First-principles data

compound & space group & system & functional & result & measured \\
\hline
triclinic Au$_{8}$Sb$_{6}$Se$_{17}$ & P$\bar{1}$ & spin-restricted & r2SCAN+rVV10 & density 7.22 g/cm^3; cohesive energy of the solid 3.15 eV atom⁻¹ & - \\
orthorhombic AgCrCuFeO$_{4}$ & Pmm2 & - & r2SCAN+U & density 6.11 g/cm^3 & - \\
tetragonal As$_{2}$CaCuFe & I$\bar{4}$m2 & - & r²SCAN & density 5.54 g/cm^3; cohesive energy of the solid 3.86 eV atom⁻¹; density of states at the Fermi level 0.12 per eV per atom & - \\
Mo4Fe3Si5 & Amm2 & no spin & r²SCAN & density 7.83 g/cm^3; cohesive energy of the solid 5.27 eV atom⁻¹; density of states at the Fermi level 0.433 per eV per atom & - \\
La5AsP3 & Cm & - & HSE & density 5.21 g/cm^3; energy above the lowest-energy combination of other phases 25 meV/atom & - \\
orthorhombic Cs$_{4}$CuGaPo$_{4}$ & I222 & - & r2SCAN+rVV10 & density 5.61 g/cm^3; energy above the lowest-energy combination of other phases 45 meV/atom; cohesive energy of the solid 2.80 eV atom⁻¹ & - \\
orthorhombic CuMnP & Pnma & - & r²SCAN & density 6.15 g/cm^3; cohesive energy of the solid 3.88 eV atom⁻¹ & - \\
orthorhombic ordered NiGa$_{0.5}$Al$_{1.5}$O$_{4}$ & C222$_{1}$ & - & r²SCAN & density 4.98 g/cm^3; energy above the lowest-energy combination of other phases -13 meV/atom; cohesive energy of the solid 5.77 eV atom⁻¹ & - \\
orthorhombic ordered Hg$_{0.5}$Zn$_{0.5}$S & Pna2$_{1}$ & - & r2SCAN+rVV10 & density 6.18 g/cm^3; energy above the lowest-energy combination of other phases 26 meV/atom; cohesive energy of the solid 2.73 eV atom⁻¹ & - \\
Sc4As3 & R-3m & - & r2SCAN+rVV10 & density 4.37 g/cm^3; energy above the lowest-energy combination of other phases 113 meV/atom; cohesive energy of the solid 5.02 eV atom⁻¹; density of states at the Fermi level 0.49 per eV per atom & - \\
orthorhombic GaSi$_{2}$Zr & Pmma & - & r²SCAN & density 4.99 g/cm^3; energy above the lowest-energy combination of other phases 68 meV/atom; cohesive energy of the solid 4.90 eV atom⁻¹; density of states at the Fermi level 0.34 per eV per atom & - \\
La3O4 & P-3m1 & - & r²SCAN & density 6.41 g/cm^3; energy above the lowest-energy combination of other phases 8 meV/atom; cohesive energy of the solid 6.81 eV atom⁻¹; density of states at the Fermi level 0.06 per eV per atom & - \\
trigonal CuGa$_{2}$Si$_{2}$ & P$\bar{3}$m1 & - & r²SCAN & density 4.48 g/cm^3; energy above the lowest-energy combination of other phases 137 meV/atom; cohesive energy of the solid 3.70 eV atom⁻¹; density of states at the Fermi level 0.18 per eV per atom & - \\
orthorhombic Co$_{2}$Cu$_{3}$La & Cmmm & - & r²SCAN & density 8.21 g/cm^3; cohesive energy of the solid 4.21 eV atom⁻¹; density of states at the Fermi level 0.472 per eV per atom & - \\
trigonal FSiSn & P$\bar{3}$ & - & r2SCAN+rVV10 & density 4.19 g/cm^3; energy above the lowest-energy combination of other phases 151 meV/atom; cohesive energy of the solid 4.32 eV atom⁻¹; density of states at the Fermi level 0.02 per eV per atom & - \\
monoclinic Mo$_{8}$N$_{12}$Ni$_{3}$ & C2/m & - & r²SCAN & density 8.05 g/cm^3; energy above the lowest-energy combination of other phases 54 meV/atom; cohesive energy of the solid 5.47 eV atom⁻¹; density of states at the Fermi level 0.16 per eV per atom & - \\
Mn5SiB2 & I4/mcm & - & r²SCAN & density 6.64 g/cm^3; energy above the lowest-energy combination of other phases 28 meV/atom; cohesive energy of the solid 4.50 eV atom⁻¹; density of states at the Fermi level 0.52 per eV per atom & - \\
NbCuSiSb & P4/nmm & - & r2SCAN+rVV10 & density 7.69 g/cm^3; energy above the lowest-energy combination of other phases 56 meV/atom; cohesive energy of the solid 4.98 eV atom⁻¹; density of states at the Fermi level 0.22 per eV per atom & - \\
tetragonal Na$_{4}$SnTe$_{4}$ & P$\bar{4}$2$_{1}$c & - & r²SCAN & density 3.93 g/cm^3; energy above the lowest-energy combination of other phases -24 meV/atom; cohesive energy of the solid 2.72 eV atom⁻¹ & Na4SnTe4 (orthorhombic, P212121): density = 4.097 g/cm³ (X-ray density) \\
triclinic CuNO$_{6}$W & P$\bar{1}$ & - & r2SCAN+rVV10 & density 5.85 g/cm^3; energy above the lowest-energy combination of other phases 52 meV/atom; cohesive energy of the solid 5.09 eV atom⁻¹ & - \\
orthorhombic Ca$_{2}$CuMo & Pmma & - & r²SCAN & density 3.61 g/cm^3; cohesive energy of the solid 3.41 eV atom⁻¹ & - \\
hexagonal Fe$_{3}$Mo$_{2}$Si & P6$_{3}$/mmc & - & r²SCAN & density 8.44 g/cm^3; energy above the lowest-energy combination of other phases 23 meV/atom; cohesive energy of the solid 5.17 eV atom⁻¹; density of states at the Fermi level 0.50 per eV per atom & - \\
Ag3GaSiO5 & P2/c & - & r²SCAN & density 6.24 g/cm^3; energy above the lowest-energy combination of other phases 75 meV/atom; cohesive energy of the solid 4.48 eV atom⁻¹ & - \\
Y4InN5 & P3m1 & - & r²SCAN & density 6.04 g/cm^3; energy above the lowest-energy combination of other phases 26 meV/atom; cohesive energy of the solid 5.84 eV atom⁻¹; density of states at the Fermi level 0.08 per eV per atom & - \\